Relaxed structures from a DFT study of Zn on Ga's site at the As core of the perfect 60° dislocation in GaAs (F-43m)

They can include metastable forms and reference structures, such as a clean host or a free molecule. Learned potentials proposed many of the starting structures, and made any amorphous part.

The defect in the dipole's cell (As288Ga287Zn), relaxed in r2SCAN:
576
Lattice="18.9511 -19.7375 -0.8986 22.6495 19.7375 0.508 0 0 16.0337" pbc="T T T"
As 24.824 -0.432 -0.226
As 23.016 -3.709 0.011
Ga 18.335 -2.875 -0.006
Ga 25.323 -2.869 0.015
Ga 23.186 -6.173 0.14
As 16.097 -3.751 0.085
As 20.639 -16.861 0.21
Ga 23.022 -16.029 0.206
As 23.195 -13.561 0.236
As 25.612 -10.278 0.231
Ga 20.934 -9.455 0.222
As 20.877 -6.992 0.161
As 27.959 -6.918 0.207
Ga 16.271 -6.19 0.221
As 30.337 -3.433 0.19
Ga 16.121 -16.036 0.268
As 16.278 -13.582 0.328
Ga 25.566 -12.774 0.251
Ga 18.584 -12.742 0.266
As 18.628 -10.286 0.267
Ga 27.96 -9.44 0.271
Ga 30.301 -5.992 0.273
Ga 14.073 -9.479 0.385
As 14.015 -7.058 0.387
Ga 11.646 -3.008 0.404
As 11.14 -0.64 0.373
As 11.788 -10.287 0.513
Ga 32.874 -2.739 0.495
Ga 9.477 -6.364 0.62
As 7.163 -7.047 0.726
As 9.473 -3.984 0.746
As 40.423 -0.437 0.665
As 33.5 -0.317 0.74
Ga 35.91 0.445 0.695
As 36.459 2.868 0.839
Ga 5.167 -2.853 0.878
Ga 1.194 0.441 1.047
Ga 32.139 3.972 1.01
Ga 34.447 7.045 0.962
As 5.697 -0.442 1.071
Ga 8.11 0.363 1.064
As 8.816 2.734 1.132
As 29.903 3.113 1.148
As 32.132 6.36 1.063
Ga 27.562 7.078 1.243
Ga 29.815 10.284 1.165
Zn 11.342 3.442 1.277
As 11.312 5.985 1.254
Ga 13.614 6.921 1.326
As 13.66 9.448 1.275
As 27.522 9.497 1.259
Ga 15.997 10.272 1.349
Ga 25.33 13.59 1.341
Ga 25.446 3.744 1.416
As 18.4 6.149 1.409
As 25.313 6.189 1.355
Ga 20.704 6.979 1.405
As 20.666 9.442 1.377
Ga 22.97 10.28 1.352
As 23.026 12.738 1.381
As 16.064 12.762 1.355
Ga 18.422 13.557 1.397
As 25.501 16.041 1.421
As 14.433 -0.534 1.55
As 16.245 2.837 1.464
As 23.212 2.86 1.508
Ga 18.544 3.681 1.494
As 18.62 16.022 1.459
Ga 20.993 16.864 1.466
Ga 16.664 0.393 1.667
Ga 23.62 0.421 1.735
As 21.363 -0.44 1.752
As 28.274 -0.356 1.775
As 19.518 -3.715 2.021
Ga 21.796 -2.881 1.985
As 26.604 -3.655 2.064
Ga 14.928 -2.91 2.067
Ga 28.95 -2.77 2.122
Ga 30.268 0.905 2.069
Ga 19.534 -16.024 2.222
Ga 22.046 -12.738 2.24
As 22.098 -10.27 2.228
Ga 24.431 -9.457 2.223
As 17.423 -7.012 2.226
As 24.392 -6.978 2.161
Ga 19.703 -6.17 2.157
Ga 26.719 -6.137 2.186
As 17.197 -16.884 2.26
As 19.713 -13.565 2.263
Ga 15.184 -12.729 2.346
As 29.117 -10.311 2.299
Ga 17.488 -9.459 2.275
As 31.476 -6.885 2.308
As 15.203 -10.295 2.375
Ga 12.874 -6.26 2.407
As 12.747 -3.85 2.391
Ga 10.642 -9.518 2.539
Ga 33.852 -6.122 2.454
As 34.013 -3.636 2.507
As 10.616 -7.121 2.598
Ga 36.448 -2.863 2.57
As 36.967 -0.431 2.688
Ga 39.349 0.42 2.678
Ga 6.075 -6.202 2.754
Ga 8.464 -3.082 2.791
Ga 32.57 0.731 2.789
As 6.162 -3.773 2.856
Ga 35.462 3.79 2.863
As 35.542 6.212 2.945
As 2.265 -0.415 3.047
As 33.171 3.087 2.983
As 9.051 -0.718 3.079
Ga 4.643 0.439 3.075
As 5.191 2.863 3.111
Ga 7.648 3.603 3.109
Ga 30.997 7.118 3.09
As 30.966 9.519 3.147
Ga 28.762 3.907 3.169
As 7.77 6.104 3.159
As 28.718 6.314 3.23
Ga 10.156 6.894 3.208
As 12.682 2.704 3.293
As 14.872 6.115 3.347
As 24.112 9.457 3.349
Ga 12.486 10.318 3.256
Ga 26.393 10.308 3.279
As 26.427 12.744 3.329
Ga 13.161 0.277 3.447
As 26.599 2.915 3.426
Ga 14.971 3.619 3.437
As 21.88 6.159 3.414
Ga 17.192 6.96 3.397
Ga 24.159 7.007 3.363
As 17.177 9.441 3.361
Ga 19.503 10.261 3.381
As 19.57 12.729 3.399
Ga 21.898 13.564 3.395
Ga 24.43 16.891 3.441
As 19.765 2.857 3.523
Ga 22.038 3.702 3.496
As 22.095 16.023 3.461
As 17.896 -0.444 3.718
Ga 20.157 0.411 3.715
Ga 27.044 0.498 3.727
As 24.823 -0.432 3.782
As 23.016 -3.709 4.019
Ga 18.334 -2.875 4.002
Ga 25.322 -2.87 4.023
Ga 23.186 -6.174 4.148
As 16.095 -3.75 4.089
As 20.638 -16.861 4.221
Ga 23.019 -16.028 4.215
As 23.194 -13.56 4.245
As 25.612 -10.278 4.239
Ga 20.934 -9.455 4.229
As 20.877 -6.992 4.169
As 27.959 -6.917 4.217
Ga 16.27 -6.19 4.228
As 30.337 -3.434 4.199
Ga 16.121 -16.036 4.277
As 16.278 -13.582 4.336
Ga 25.565 -12.774 4.252
Ga 18.584 -12.742 4.274
As 18.628 -10.285 4.275
Ga 27.957 -9.437 4.28
Ga 30.301 -5.992 4.281
Ga 14.073 -9.478 4.393
As 14.013 -7.057 4.395
Ga 11.645 -3.009 4.414
As 11.142 -0.64 4.38
As 11.787 -10.287 4.521
Ga 32.874 -2.739 4.504
Ga 9.477 -6.364 4.628
As 7.163 -7.047 4.734
As 40.422 -0.437 4.674
As 33.5 -0.317 4.749
Ga 35.91 0.445 4.704
As 9.471 -3.983 4.753
As 36.459 2.868 4.848
Ga 5.173 -2.85 4.884
Ga 32.139 3.972 5.018
Ga 34.446 7.045 4.97
As 5.713 -0.438 5.077
Ga 8.146 0.342 5.065
Ga 1.194 0.441 5.057
As 8.831 2.749 5.132
As 32.132 6.36 5.071
As 29.903 3.113 5.156
As 11.317 5.996 5.25
Ga 29.815 10.284 5.173
Ga 11.397 3.436 5.255
Ga 13.649 6.914 5.328
Ga 27.562 7.078 5.251
As 13.656 9.441 5.282
As 27.523 9.498 5.268
Ga 25.331 13.591 5.349
Ga 25.447 3.744 5.424
As 18.403 6.151 5.415
As 25.313 6.189 5.364
Ga 20.707 6.981 5.413
As 20.668 9.444 5.385
Ga 15.998 10.268 5.356
Ga 22.971 10.282 5.36
As 23.028 12.739 5.389
As 16.062 12.759 5.363
Ga 18.421 13.555 5.405
As 25.505 16.042 5.429
As 16.264 2.835 5.476
As 23.212 2.86 5.516
Ga 18.558 3.684 5.506
As 18.619 16.021 5.468
Ga 20.993 16.863 5.475
As 14.451 -0.543 5.562
Ga 16.679 0.39 5.68
Ga 23.621 0.421 5.743
As 21.365 -0.44 5.759
As 28.274 -0.357 5.783
As 19.518 -3.716 6.029
Ga 21.796 -2.881 5.993
As 26.604 -3.655 6.073
Ga 14.934 -2.922 6.078
Ga 28.949 -2.771 6.131
Ga 30.268 0.905 6.077
Ga 19.534 -16.024 6.232
Ga 22.046 -12.737 6.248
As 22.097 -10.27 6.237
Ga 24.43 -9.458 6.232
As 17.423 -7.012 6.233
As 24.392 -6.979 6.169
Ga 19.703 -6.171 6.165
Ga 26.719 -6.137 6.196
As 17.197 -16.884 6.27
As 19.713 -13.565 6.272
As 29.12 -10.322 6.302
Ga 17.488 -9.459 6.283
As 31.476 -6.889 6.316
Ga 15.184 -12.729 6.354
As 15.202 -10.294 6.383
Ga 12.873 -6.261 6.416
As 12.748 -3.85 6.4
Ga 10.642 -9.518 6.548
Ga 33.852 -6.125 6.462
As 34.013 -3.638 6.515
As 10.615 -7.12 6.606
Ga 36.448 -2.864 6.578
As 36.966 -0.432 6.697
Ga 39.348 0.42 6.687
Ga 6.076 -6.202 6.762
Ga 8.464 -3.087 6.799
Ga 32.57 0.731 6.797
As 6.161 -3.773 6.864
Ga 35.461 3.79 6.871
As 33.17 3.087 6.991
As 35.541 6.213 6.954
As 9.052 -0.722 7.097
As 2.271 -0.415 7.054
Ga 4.653 0.438 7.079
As 5.207 2.864 7.113
Ga 7.665 3.615 7.134
Ga 30.997 7.119 7.099
Ga 28.762 3.907 7.177
As 7.765 6.109 7.168
As 28.718 6.314 7.238
Ga 10.149 6.88 7.235
As 30.966 9.519 7.156
As 12.674 2.707 7.326
Ga 12.488 10.313 7.266
Ga 26.393 10.308 7.288
As 26.427 12.744 7.337
Ga 13.154 0.244 7.442
As 26.599 2.915 7.434
Ga 14.993 3.631 7.435
As 14.878 6.119 7.362
As 21.882 6.16 7.422
Ga 17.203 6.962 7.407
Ga 24.16 7.008 7.372
As 17.178 9.442 7.37
As 24.112 9.458 7.357
Ga 19.505 10.262 7.389
As 19.57 12.729 7.407
Ga 21.899 13.565 7.403
Ga 24.433 16.891 7.448
As 19.772 2.857 7.534
Ga 22.043 3.703 7.506
As 22.097 16.023 7.469
As 17.903 -0.446 7.731
Ga 20.163 0.41 7.725
Ga 27.044 0.499 7.735
As 24.824 -0.432 7.79
As 23.017 -3.709 8.027
Ga 18.338 -2.878 8.012
Ga 25.323 -2.869 8.032
As 16.099 -3.754 8.1
As 20.645 -16.861 8.227
Ga 23.031 -16.028 8.222
As 25.611 -10.279 8.248
Ga 20.933 -9.454 8.238
As 20.877 -6.992 8.177
As 27.959 -6.923 8.224
Ga 16.272 -6.193 8.237
Ga 23.186 -6.174 8.157
As 30.336 -3.436 8.207
Ga 16.119 -16.036 8.285
As 16.278 -13.582 8.344
As 23.195 -13.56 8.253
Ga 25.564 -12.773 8.269
Ga 18.584 -12.742 8.282
As 18.627 -10.286 8.283
Ga 27.959 -9.447 8.289
Ga 30.3 -5.995 8.29
Ga 14.073 -9.479 8.402
As 14.014 -7.057 8.403
Ga 11.647 -3.015 8.426
As 11.14 -0.643 8.398
As 11.787 -10.287 8.529
Ga 32.873 -2.74 8.512
Ga 9.477 -6.364 8.637
As 7.163 -7.047 8.743
As 40.425 -0.437 8.681
Ga 35.909 0.444 8.712
As 9.471 -3.983 8.763
As 33.499 -0.318 8.757
Ga 5.173 -2.851 8.894
As 36.457 2.868 8.856
Ga 32.138 3.972 9.027
Ga 34.446 7.045 8.979
As 5.71 -0.437 9.088
Ga 8.14 0.335 9.082
Ga 1.198 0.441 9.064
As 32.132 6.36 9.08
As 8.825 2.746 9.155
As 29.902 3.113 9.165
Ga 29.815 10.284 9.182
Ga 11.368 3.447 9.289
As 11.317 6 9.271
Ga 13.653 6.916 9.345
Ga 27.562 7.078 9.26
As 13.657 9.441 9.293
As 27.523 9.498 9.276
Ga 25.449 3.744 9.433
As 18.405 6.151 9.426
As 25.314 6.189 9.372
Ga 20.709 6.981 9.422
As 20.668 9.443 9.394
Ga 15.999 10.267 9.366
Ga 22.971 10.281 9.369
As 23.028 12.739 9.398
As 16.062 12.758 9.372
Ga 18.421 13.555 9.414
Ga 25.331 13.591 9.357
As 25.505 16.042 9.438
As 16.258 2.833 9.483
As 23.215 2.86 9.525
Ga 18.558 3.684 9.512
As 18.62 16.021 9.476
Ga 20.994 16.863 9.483
As 14.449 -0.542 9.567
Ga 16.68 0.387 9.687
As 21.367 -0.441 9.769
As 28.274 -0.357 9.791
Ga 23.623 0.421 9.752
As 19.521 -3.717 10.038
Ga 21.798 -2.882 10.001
As 26.604 -3.656 10.079
Ga 14.934 -2.924 10.086
Ga 28.949 -2.771 10.139
Ga 30.268 0.905 10.086
Ga 19.534 -16.024 10.236
As 22.097 -10.27 10.245
Ga 24.43 -9.458 10.242
As 17.425 -7.015 10.242
As 24.392 -6.979 10.177
Ga 19.704 -6.172 10.173
Ga 26.719 -6.137 10.202
As 17.197 -16.884 10.275
As 19.713 -13.565 10.279
Ga 22.046 -12.737 10.258
As 29.12 -10.323 10.314
Ga 17.489 -9.461 10.292
As 31.476 -6.889 10.325
Ga 15.184 -12.73 10.362
As 15.203 -10.295 10.391
Ga 12.874 -6.263 10.425
As 12.749 -3.852 10.411
Ga 33.852 -6.125 10.471
As 34.013 -3.638 10.523
Ga 10.642 -9.518 10.556
As 10.615 -7.121 10.615
Ga 36.448 -2.864 10.586
As 36.966 -0.432 10.704
Ga 39.348 0.42 10.693
Ga 6.075 -6.203 10.771
Ga 8.463 -3.088 10.81
Ga 32.569 0.731 10.805
As 6.16 -3.773 10.874
Ga 35.461 3.79 10.88
As 33.17 3.087 11
As 35.541 6.212 10.962
As 9.046 -0.723 11.114
As 2.27 -0.414 11.063
Ga 4.651 0.438 11.093
As 5.206 2.864 11.125
Ga 30.997 7.119 11.107
Ga 7.664 3.614 11.165
Ga 28.763 3.907 11.187
As 7.765 6.108 11.182
As 28.718 6.314 11.247
As 30.966 9.519 11.164
As 12.671 2.705 11.329
Ga 10.149 6.88 11.264
Ga 12.488 10.313 11.278
Ga 26.393 10.308 11.296
As 26.426 12.744 11.346
As 26.6 2.915 11.444
Ga 14.991 3.631 11.445
As 14.877 6.119 11.376
As 21.882 6.16 11.432
Ga 17.202 6.961 11.417
Ga 24.16 7.008 11.38
As 17.177 9.441 11.38
As 24.112 9.457 11.366
Ga 19.505 10.262 11.398
As 19.57 12.729 11.416
Ga 21.899 13.564 11.411
Ga 13.156 0.241 11.452
As 19.772 2.856 11.54
Ga 22.043 3.703 11.512
As 22.097 16.023 11.478
Ga 24.433 16.891 11.457
As 17.902 -0.446 11.739
Ga 20.162 0.41 11.732
Ga 27.045 0.498 11.744
As 24.825 -0.432 11.799
As 23.017 -3.709 12.036
Ga 18.338 -2.879 12.019
Ga 25.323 -2.87 12.04
As 16.101 -3.756 12.107
As 20.638 -16.861 12.233
Ga 23.019 -16.027 12.229
Ga 20.934 -9.455 12.247
As 20.878 -6.993 12.187
As 27.959 -6.918 12.23
Ga 16.273 -6.195 12.245
Ga 23.186 -6.174 12.166
As 30.336 -3.434 12.215
Ga 16.121 -16.036 12.292
As 23.194 -13.56 12.261
Ga 25.566 -12.773 12.286
Ga 18.584 -12.742 12.291
As 18.628 -10.286 12.292
As 25.612 -10.278 12.256
Ga 27.958 -9.439 12.298
Ga 30.301 -5.993 12.298
As 16.278 -13.582 12.353
Ga 14.073 -9.481 12.41
As 14.015 -7.059 12.412
Ga 11.647 -3.015 12.437
As 11.14 -0.643 12.407
As 11.787 -10.288 12.538
Ga 32.874 -2.739 12.52
Ga 9.477 -6.364 12.646
As 40.422 -0.437 12.689
Ga 35.91 0.445 12.72
As 7.163 -7.047 12.751
As 9.471 -3.984 12.774
As 33.5 -0.317 12.765
Ga 5.172 -2.85 12.904
As 36.459 2.868 12.864
Ga 32.139 3.972 13.035
Ga 34.446 7.045 12.987
As 5.71 -0.438 13.099
Ga 8.141 0.342 13.1
Ga 1.194 0.441 13.071
As 32.132 6.36 13.088
As 8.829 2.747 13.177
As 29.903 3.113 13.173
Ga 29.815 10.284 13.19
Ga 11.398 3.432 13.325
As 11.316 5.994 13.29
Ga 27.562 7.078 13.268
As 13.656 9.441 13.303
As 27.523 9.498 13.285
Ga 25.447 3.744 13.442
As 18.403 6.151 13.437
As 25.313 6.189 13.381
Ga 13.647 6.914 13.361
Ga 20.706 6.981 13.431
As 20.668 9.443 13.403
Ga 15.997 10.267 13.376
Ga 22.971 10.281 13.377
As 23.027 12.739 13.406
As 16.062 12.758 13.38
Ga 18.421 13.555 13.423
Ga 25.331 13.591 13.366
As 25.504 16.042 13.447
As 16.261 2.835 13.491
As 23.212 2.86 13.534
Ga 18.557 3.683 13.517
As 18.619 16.021 13.484
Ga 20.993 16.863 13.491
As 14.449 -0.547 13.575
Ga 16.675 0.389 13.693
As 21.365 -0.44 13.778
As 28.274 -0.356 13.8
Ga 23.621 0.421 13.76
As 19.519 -3.716 14.047
Ga 21.797 -2.881 14.01
As 26.605 -3.655 14.089
Ga 14.935 -2.925 14.092
Ga 28.95 -2.77 14.147
Ga 30.268 0.905 14.095
Ga 19.534 -16.024 14.246
As 24.392 -6.978 14.186
Ga 19.703 -6.171 14.182
Ga 26.719 -6.137 14.212
As 17.197 -16.884 14.285
As 19.713 -13.565 14.288
Ga 22.046 -12.738 14.266
As 22.098 -10.27 14.254
As 29.118 -10.314 14.317
Ga 17.489 -9.46 14.301
Ga 24.431 -9.457 14.251
As 17.424 -7.013 14.252
As 31.476 -6.885 14.333
Ga 15.184 -12.73 14.371
As 15.203 -10.295 14.4
Ga 12.875 -6.264 14.433
As 12.751 -3.855 14.419
Ga 33.852 -6.122 14.479
As 34.013 -3.636 14.531
Ga 10.642 -9.519 14.565
As 10.616 -7.122 14.623
Ga 36.448 -2.863 14.595
As 36.967 -0.431 14.713
Ga 39.349 0.42 14.702
Ga 6.074 -6.204 14.779
Ga 8.46 -3.086 14.819
Ga 32.57 0.731 14.814
As 6.158 -3.775 14.883
Ga 35.462 3.79 14.888
As 33.171 3.087 15.008
As 35.542 6.212 14.97
As 9.037 -0.724 15.13
As 2.264 -0.415 15.07
Ga 4.643 0.44 15.098
As 5.191 2.864 15.126
Ga 30.997 7.118 15.116
Ga 7.645 3.603 15.186
Ga 28.762 3.907 15.195
As 7.771 6.104 15.19
As 30.966 9.519 15.173
As 28.718 6.314 15.255
Ga 10.159 6.89 15.291
Ga 12.486 10.318 15.287
Ga 26.392 10.307 15.305
Ga 13.143 0.273 15.438
As 12.664 2.709 15.369
Ga 14.961 3.62 15.438
As 14.87 6.116 15.389
As 21.88 6.159 15.44
Ga 17.192 6.959 15.426
Ga 24.159 7.007 15.389
As 17.177 9.441 15.389
As 24.111 9.457 15.374
Ga 19.503 10.261 15.406
As 19.57 12.729 15.424
As 26.425 12.743 15.354
Ga 21.898 13.564 15.42
As 26.599 2.915 15.452
Ga 22.039 3.702 15.522
As 22.096 16.023 15.486
Ga 24.43 16.891 15.465
As 19.766 2.857 15.55
As 17.896 -0.443 15.747
Ga 20.157 0.411 15.74
Ga 27.044 0.498 15.753
